formula & symmetry & case & theory & remark & result \\
\hline
CaTiF$_{6}$ (calcium hexafluorotitanate) & Fm-3m & biaxially strained by +1% in the (001) plane & PBEsol & - & theoretical VBM–CBM gap 4.81 eV \\
Ba3OS2 & P-3m1 & P-3m1 order with 33% unlike pairs & r2SCAN & - & volume 28.7 Å³ per atom \\
Sc2Ni9Ga & P4/mmm & - & PBEsol & - & volume 11.8 Å³ per atom \\
HgCd$_{2}$SSe$_{2}$ & Cm & - & PET-OMat-S+D3(BJ) (machine-learned potential) & - & incompressibility 52 GPa \\
TiTaSTe3 & P3m1 & on the lattice of ZrTaSTe3 & MS-PBEl & - & density of states within about 0.2 eV of the Fermi energy 0.638 states/eV per atom \\
C6H22Br4N2Sn & P-1 & at 4 GPa & r²SCAN+D3(BJ) & - & frequency of the lowest Γ-point optical mode (negative values denote imaginary frequencies) 42.45 cm⁻¹ \\
Zr3TiO8 & P-43m & -1.2% biaxial strain in the (001) plane & HSE06 & doubtful & electron effective mass 2.01 m_e \\
Co$_{2}$NiPd & P2$_{1}$/m & lattice fixed to that of Co$_{2}$NiCu & HSE12s & doubtful: the run may have ended in a false, metastable or unconverged electronic or spin state & net magnetization 1.33 Bohr magnetons per atom \\